the protolysis reaction TaI₅(g) + (CH₃)₂NNH₂(g) → Ta(CH₃N(CH₃)NH)I4(g) + HI(g) was studied in ωB97X-D3(BJ), where its ΔS_TS (298 K, 1 bar, singlet, step 1 of 2, vs. separated reactants) equals -191.6 J/(mol K) and its zero-point vibrational energy (ZPVE) of the transition state relative to the separated reactants for singlet step 1 of 2 equals 2.7 kJ/mol.
Si-site Ni in sinoite (Si₂N₂O) (charge -1, spin 3/2, about C1 symmetry, nucleus: N with 2 Si at 1.68 Å and 1 Ni at 1.88 Å, 1.88 Å from the atom with the most spin, mean of 2 alike) was studied in r²SCAN on HSE06 geometries (remark: in a test radical the isotropic part was over 25% off the all-electron value), where its ¹⁴N Fermi contact hyperfine constant equals 13.9 MHz and its ¹⁴N anisotropic hyperfine constant b (A∥ = a + 2b) equals 2.08 MHz.
Within ωB97M-V/C-PCM//B3LYP-D4, the aqueous cleavage of the Ge-Si bond of GeH2-Si on an edge of a ten-atom cage cut from silicon and capped with H, as on a (100) face, with Si elsewhere (a cluster model of SiGe) by water (in neat water with 3 additional explicit waters, direct route without adduct formation) (remark: this method missed its lab check; no saddle was found, so a constrained structure stands in for it) is found to have a ΔG‡ of the first step (concerted Ge–O formation and Ge–Si cleavage) measured from the separated reactants at 25 °C of 189.8 kJ/mol.
the reaction CH3NH* → CH2NH* + H* on Al-terminated D023-ZrAl3(110) was studied in RPBE//rev-vdW-DF2 (remark: not checked against measurements), where its reaction energy with each species adsorbed separately equals 1.14 eV.
An O atom (bonded to 1 In, 1 Ga and 2 Zn; 2.87 Å from the defect) at an O vacancy (charge 0; the missing O was bonded to 2 In and 2 Ga; nearest metals In at 1.9 Å, Ga at 2.1 Å, Ga at 2.2 Å, In at 2.4 Å and Zn at 2.9 Å) in amorphous In-Ga-Zn oxide (In:Ga:Zn = 2:1:2) was studied in LAK on r²SCAN geometries (remark: such values missed their lab check; a learned potential made the glass; it may ionize in a larger cell; the sign means little, as η is near 1), where its NQCC C_Q for ¹⁷O equals -3.40 MHz.
a single W adatom on W(110) with Au in a quarter of its top layer was studied in r²SCAN+rVV10 (remark: the added element's arrangement is assumed), where its d_min(adatom–W) at the lowest-energy adsorption site equals 2.43 Å, its adatom z coordinate at its ground-state site, with the clean surface's topmost atom at z = 0 equals 1.43 Å, its Bader charge at the most stable site equals -0.02 e and its absolute Hirshfeld spin moment of the adatom at its most stable site equals 0.00 Bohr magnetons.
The etch step (*Ge)SiH2Cl + HCl(g) → *GeH + SiH2Cl2(g) (HCl breaking the last Si-Ge back bond) on H/Ge(111) at a coverage of one H on every top-layer Ge atom (in-plane cell area of 1.25 nm²) was studied in transition-state theory on rev-vdW-DF2//r²SCAN+rVV10 (remark: r2SCAN+rVV10 missed its lab check on barriers), where its log10 of the reaction rate per free site in s⁻¹ from the gas phase at 1 Torr and 25 °C equals -16.3, its log10 of the reaction rate per free site in s⁻¹ from the gas phase at 1 Torr and 250 °C equals -8.2, its log10 of the reaction rate per free site in s⁻¹ from the gas phase at 1 Torr and 600 °C equals -3.8, its log10 of the rate constant in s⁻¹ for reaction from the adsorbed state at 25 °C equals -10.4 and its log10 of the rate constant in s⁻¹ for reaction from the adsorbed state at 250 °C equals -1.1.
Within G0W0@ωB97X-D3(BJ)//ωB97X-D3(BJ), gaseous Ti(OtBu) (name: (tert-butoxo)titanium) (remark: not checked against measurements; a ground state's spin is unsure) is found to have an IE of occupied level 13, numbered from the top with degenerate levels merged of 24.8 eV and an IE of occupied level 14, numbered from the top with degenerate levels merged of 30.0 eV.
Within HSE06 on r²SCAN geometries, an O atom (bonded to 2 Ga; to 1 In and 2 Ga without the defect; 2.51 Å from the defect) at interstitial H (charge -1; as H on metal; nearest metals In at 1.7 Å, Ga at 2.3 Å, Ga at 2.7 Å, Ga at 2.9 Å and Ga at 3.0 Å) in amorphous In-Ga mixed oxide with a molar In-to-Ga ratio of 1:5 (remark: such values missed their lab check; a learned potential made the glass; usually not the lowest form at this charge; includes a lasting rearrangement of the glass) is found to have a NQCC C_Q for ¹⁷O of -6.37 MHz.
near-interfacial V_O defect with one S atom added, a-La₂O₃ on a-SiO₂ (1.8 angstroms inside the La₂O₃ (amorphous) from interface 1) was studied in TASK (remark: one site in one model; a metastable level in HSE06; the glass itself may hold the carrier; includes a wider rearrangement of the stack; its depth differs with its charge; a broken-symmetry spin state; the same calculation in HSE06 missed its lab check), where its Fermi level above the amorphous La₂O₃ VBM at which charge states -1 and -2 have equal formation energy equals 4.42 eV.
Within r2SCAN, an H atom (of a hydroxyl; nearest O at 1.000 and 1.59 Å; its O has Ga at 2.08 Å (which has 5 O), Ga at 2.13 Å (5 O), In at 2.20 Å (6 O)) at interstitial H (charge +1; as a hydroxyl; nearest metals In at 2.5 Å, In at 2.5 Å, In at 2.7 Å, Ga at 2.7 Å and Ga at 2.7 Å) in amorphous In-Ga mixed oxide with a molar In-to-Ga ratio of 1:2 (remark: such values missed their lab check, which had only other elements; a learned potential made the glass) is found to have a nuclear quadrupole coupling constant C_Q of ²H of 0.188 MHz and a quadrupole asymmetry parameter η of 0.06.
Within r²SCAN + one-dimensional multiphonon theory with HSE06 coupling, a vacancy on the Si sublattice paired with Si-site As in 4H-SiC (one Si(h) and one Si(k) site, total magnetic moment 1 μB in charge state -2 and 0 μB in charge state -3, metastable configuration for charge -2) (remark: such values missed their lab check badly, and real capture can be far faster) is found to have an electron trapping cross-section at 300 K, direct multiphonon mechanism, trap charge -2 before capture of 1.6e-20 cm².
Within r²SCAN+rVV10, the band of the rock of CH3 bonded to Si (mixed with the antisymmetric Si-C stretch of CH3 bonded to Si; motion of the slab's own bonds; the 2nd highest in wavenumber of 3 such; 5 modes per cell) at the reacting site after the step O-H* + HfCl4 → O-HfCl3* + HCl on (101) face of α-cristobalite SiO₂ bearing 2.4 –OSi(CH3)3 and 2.4 –OH groups per square nanometer (simulation cell of 1.6 nm²) (remark: such values missed their lab check in r2SCAN+rVV10; one of several forms of this termination; the product may have lower forms; less sure, as it couples to atoms that were held) is found to have a harmonic wavenumber of the lowest mode in the band of 757 1/cm, a highest harmonic normal-mode frequency within the band of 829 1/cm, a harmonic frequency (E ⊥ surface) of 826 1/cm and a harmonic vibrational frequency (E ∥ surface) of 793 1/cm.
Within HISS, Hf-site La paired with O-site C in monoclinic HfO₂ (on O bonded to 3 Hf at 2.08 Å on average, magnetization 2 μB per cell at charge +1 and 1 μB per cell at charge 0, not the lowest-energy form at charge 0) (remark: it has rearranged away from the named sites; one charge is never the lowest (negative U); the host also self-traps holes; such values missed their lab check) is found to have a vertical transition energy for radiative hole capture, initial charge state 0 of 2.36 eV and a vertical photoionisation energy for hole release from charge state +1 of 4.88 eV.
solution-phase (water) cleavage of Si-H in cluster SiH(CH₃)₂-H representing H-rich SiC or SiCO, by HF₂⁻ (microsolvated by 3 additional H2O, c(etchant) = 1 mol/L, direct path without an adduct) was studied in ωB97M-V/C-PCM//B3LYP-D4 (remark: this method missed its lab check), where its ΔG‡ at 25 °C (maximum rise in G from the reactants or any prior minimum) equals 95.4 kJ/mol and its log₁₀(k_TST/s⁻¹) per bond (25 °C, [etchant] = 1 M) equals -3.9.
Within DD-r²SCAN, a substitutional Ge dopant paired with a substitutional Be dopant in C (Fd3̄m, No. 227) (lowest-energy configuration for each charge state) is found to have a minimum principal component of the elastic dipole tensor, charge state -1, Fermi level at the valence band maximum (positive for expansion) of 24.7 eV, a middle of the three eigenvalues of the elastic dipole P, charge state q = -1, Fermi level pinned at the VBM, P > 0 for expansion of 45.7 eV and a largest principal value of the elastic dipole tensor in charge state -1 with the Fermi level at the VBM (positive for lattice expansion) of 45.7 eV.
thermal ALD of IrSi on Si-terminated IrSi(011) (b < a < c) using Ir(acac)(CO)₂ followed by SiH₃N(CH₃)₂ (doses: 10 Pa for 2 s then 100 Pa for 10 s, with 5 s purges, acac: acetylacetonate) was studied in a mean-field microkinetic model on rev-vdW-DF2 (worse than guessing on published processes) (remark: this model missed its lab check; growth from the precursor alone may be false; the precursor already loosens a ligand as it lands; the model has no sink for the precursor's carbon, so any that stays limits growth; saturation is unsure, as dense layers rebuild the surface; no growth of IrSi, with solid SiO2 favoured; that may be false, as this functional puts deposition too far uphill), where its net number of Ir atoms deposited per unit area per cycle at 200 °C equals 0.050 atoms/nm² and its net number of Si atoms deposited per unit area per cycle at 200 °C equals 0.083 atoms/nm².
Within r²SCAN on r²SCAN+rVV10 geometries, a B atom (in B2H6; bonded to 3 H, and to O of the surface) of reacted B2H6 (rearranged) on bare hexagonal La₂O₃(0001) surface (areal coverage of 0.83 per square nanometer) (remark: other products may be lower) is found to have a Bader effective charge of boron in the ground state of 1.96 e.
Within optB88-vdW//rev-vdW-DF2, the reaction Ru(acac)2(CO)2* → Ru(acac)2(CO)* + CO* on Al-terminated RuAl(100) precovered with 1.9 acac per nm² (1.61 nm² cell, acac: acetylacetonate) (remark: the same calculation in rev-vdW-DF2 missed its lab check on clean surfaces' barriers) is found to have a ΔE_TS relative to the clean surface (gas-phase reference for both) of -0.65 eV.
A C atom (bonded to 3 H and N; C-N 1.47 Å; one of 3 alike) of intact adsorbed SiH2(NMe2)2 on Ru(0001), with a quarter layer of O in hcp hollows (2×2) (coverage 0.99 per nm²) was studied in RPBE ΔSCF on r²SCAN+rVV10 geometries (remark: not checked against measurements; at best metastable, as a reacted form is lower; a bond of the surface opens), where its core-level C 1s binding-energy shift (relative to C bonded to 3 H and N in gaseous SiH2(NMe2)2, after adding the adsorbate-free surface's work function) equals -1.36 eV.
N-site O paired with B-site Be in zinc-blende BN (charge 0, atom: Be with 3 N at 1.63 Å and 1 O at 1.70 Å, part of the defect) was studied in r2SCAN, where its ground-state partial charge on beryllium from Bader analysis equals 1.67 e.
Within r²SCAN+rVV10, zinc-blende AlN co-doped with 2.08% Hf on the cation sublattice and 2.08% C on the anion sublattice (0 GPa, Al₄₇HfCN₄₇ quasirandom supercell, single configuration) is found to have a C effective coordination number of 3.9 and an average bond length of C of 1.946 Å.
Within r²SCAN+rVV10, BCl₃/GaN(101̄0)-(OH,H) with one OH on every top Ga and one H on every top N (coverage 1.01 per nm², reacted: split into BOHCl2 (with OH from the surface, unbound) and Cl (on Ga), 1 B-Cl bond opened) (remark: not checked against measurements; other products may be lower) is found to have a ΔE_ads, reactive, from the gas phase (exothermic < 0) of -1.93 eV.
An interstitial H atom paired with Ga-site Cd in zinc-blende GaP (charge -1, spin 1/2, about C3v symmetry, nucleus: Ga with 4 P at 2.35 to 2.37 Å and 1 H at 2.57 Å, 2.57 Å from the atom with the most spin, mean of 3 alike) was studied in HSE06 (remark: this charge is never the stable one; the isotropic part lacks core polarization), where its smallest-magnitude principal value of the ⁶⁹Ga hyperfine tensor equals 471 MHz, its ⁶⁹Ga A-tensor eigenvalue of intermediate magnitude equals 474 MHz and its ⁶⁹Ga A-tensor eigenvalue of largest magnitude equals 503 MHz.